First-principles data

[HSE] CaZrSiO5 (C2/c): calculated band gap = 6.27 eV